DFT results

According to HSE06, Ba<sub>2</sub>YS<sub>3</sub> in P-3m1 has a calculated energy gap of 0.00 eV.

At the HSE06 level, Te substituting for Cl in PbCO2Cl in C2/m (1 in 8) shows a calculated largest energy gap near the Fermi level of 2.011 eV, a calculated ε(lowest unoccupied) − ε(highest occupied) of 1.256 eV, a net magnetic moment of the simulation cell (spin only) of 1 μB and a largest atomic spin magnetic moment of 0.642 μB.

At the HSE06 level, the ordered In<sub>0.8</sub>Ga<sub>0.2</sub>As (11-20) surface in R3m (t<sub>film</sub> = 4.2 Å) shows an E<sub>vac</sub> − E<sub>CBM</sub> of 3.32 eV.

According to r2SCAN+SOC, a Mg-for-In substitution (11-fold site) in CaPdIn<sub>5</sub> in P4/mmm (substitution level 1/20) (remark: doubtful: it includes the strain energy of another functional's geometry) has a substitution energy E<sub>sub</sub> of -0.11 eV.

At the MACE-MPA-0 (machine-learned potential) level, a Pb-for-Mg substitution in Mg<sub>2</sub>Fe<sub>3</sub>Sn in R-3m (substitution level 1/8) shows a substitution energy E<sub>sub</sub> of 1.08 eV.

According to EAM (force field), the Mg<sub>2</sub>PdAl (0001) surface in P6<sub>3</sub>/mmc (t<sub>film</sub> = 12.9 Å) has a γ<sub>surf</sub> of 0.46 J/m².

According to HSE06, the (100) surface of PdAu2In in I-4m2 (4.1 Å film) (remark: doubtful: it includes the strain energy of another functional's geometry) has a γ<sub>surf</sub> of 1.04 J/m².

At the PET-MAD-S 1.6 (machine-learned potential) level, a neutral Si-site vacancy in Ge<sub>6</sub>SiC in R3m (relative to the pure elements, supercell of 32 atoms) shows a formation energy of 3.41 eV.

According to HSE06, the Fe<sub>6</sub>Co<sub>5</sub>Ni (10-10) surface in P-3m1 (t<sub>film</sub> = 10.3 Å) (remark: doubtful: the result may have an error that comes from the set-up or the analysis) has a largest atomic spin magnetic moment of 3.410 μB.

At the HSE06 level, fcc Ir in Fm-3m shows a D(E) averaged from about 0.4 eV below to about 0.4 eV above E<sub>F</sub> of 0.709 states/eV per atom.

At the r2SCAN+D3(BJ) level, a Hf-for-Zr substitution (site 2 of 3) in Zr<sub>3</sub>S<sub>2</sub>Te<sub>4</sub> in P3m1 (substitution level 1/12) shows a cell parameter a of 3.874 Å, a c of 19.47 Å, a mean dopant-site bond length (CN = 6) of 2.865 Å and a relative variation of the volume per atom of 0.007 %.

According to r2SCAN, a neutral Si-site vacancy (next to 3 Ti and 3 W) in WTi<sub>2</sub>C<sub>2</sub>Si in P3m1 (48-atom supercell) has a D(E) averaged from about 0.4 eV below to about 0.4 eV above E<sub>F</sub> of 0.384 states/eV per atom.

According to r2SCAN, the (100) surface of Ca4Pd2N in I4/mmm (7.0 Å film) has a calculated energy gap of 0.00 eV.

At the r2SCAN level, the (110) surface of Mg3VRh4 in P4/mmm (8.6 Å film) shows a γ<sub>surf</sub> of 1.80 J/m².

At the HSE06 level, Ba2Ag2S2Se in C2/m shows an average volume per atom of 29.0 Å³/atom.

According to PBEsol, Co<sub>4</sub>Ru<sub>2</sub>NiPdCu<sub>6</sub> in Amm2 has an enthalpy of formation of 0.12 eV atom⁻¹.

At the r2SCAN+rVV10 level, a sheet of Si<sub>2</sub>Te<sub>3</sub> in P-31m (2-layer slab) shows a mean nearest-neighbour distance of 2.532 Å, an out-of-plane distance between the outermost atoms of 10.70 Å and an average interlayer distance d of 7.064 Å.

According to HSE06, the Al<sub>5</sub>NP<sub>3</sub>As (010) surface in Imm2 (t<sub>film</sub> = 3.8 Å) has a calculated smallest valence-to-conduction band gap at the same k-point of 2.233 eV.

According to MACE-MPA-0 (machine-learned potential), the In<sub>2</sub>SbSe (110) surface in P4/mmm (t<sub>film</sub> = 8.9 Å) has a γ<sub>surf</sub> of 0.26 J/m².

At the GFN1-xTB (tight binding) level, neutral interstitial Te in ordered PtSe<sub>1.8</sub>Te<sub>0.2</sub> in P3m1 (45-atom supercell) shows a D(E) averaged from about 0.4 eV below to about 0.4 eV above E<sub>F</sub> of 0.340 states/eV per atom.

At the HSE06 level, the NiCu<sub>5</sub> (11-20) surface in P-3m1 (t<sub>film</sub> = 6.3 Å) shows a total magnetic moment per atom of 0.14 μB per atom.

According to PBEsol, neutral interstitial Cd in CdSnS<sub>2</sub> in P4/mmm (relative to the pure elements, supercell of 32 atoms) (remark: doubtful: it includes the strain energy of another functional's geometry) has a formation energy of 2.32 eV.

According to r2SCAN, an Au-for-Cu substitution (next to 3 In and 6 Y) in YCuIn in P31m (substitution level 1/9) has a mean dopant-site bond length (CN = 9) of 2.978 Å and a relative variation of the volume per atom of 0.974 %.

At the r2SCAN level, Mo3WPt8 in C2/m shows a crystallographic density D<sub>x</sub> of 18.54 g/cc, a mean nearest-neighbour distance of 2.729 Å, a cell parameter a of 9.191 Å, a lattice constant b of 8.314 Å, a c of 4.830 Å and a conventional unit cell angle β of 99.42 degrees.